First-principles data

LiCa2Ge (Fm-3m)
functional: DFT-r2SCAN
ΔEf: -0.45 eV/atom

Th2UO6 (P-3m1)
functional: DFT-r2SCAN
ΔEf: -4.01 eV/atom

SnNb2Te4 (P21/c)
functional: r2SCAN+rVV10
ΔEf: -0.52 eV/atom

inverse spinel nickel manganite (#74)
functional: r2SCAN+U
ΔEf: -1.73 eV/atom

potassium strontium yttrium selenide K3Sr2Y3Se8 (#6)
functional: r2SCAN+rVV10
ΔEf: -2.10 eV/atom

CoO(OH)·H2O (#8)
functional: r2SCAN+rVV10
ΔEf: -1.15 eV/atom
measured: Co(OH)3 (phase not stated): formation enthalpy = -177 kcal/mol, or -1.096 eV/atom (298 K)

Ti5SnS4 (P-6m2), no spin
functional: DFT-PBE
ΔEf: -1.25 eV/atom

Sc3NiCuSi (P21/m)
functional: DFT-r2SCAN
ΔEf: -0.53 eV/atom

tantalum boride Ta2B9 (#157)
functional: DFT-r2SCAN
ΔEf: 0.10 eV/atom

lithium zinc oxide Li10Zn2O7 (#119)
functional: DFT-r2SCAN
ΔEf: -1.90 eV/atom

vanadium monoxide (VO) (#13)
functional: r2SCAN+U
ΔEf: -2.09 eV/atom
measured: VO (Fm-3m): formation enthalpy = -418.4 kJ/mol (298 K)

SrHg2 (P6/mmm)
functional: DFT-r2SCAN
ΔEf: -0.56 eV/atom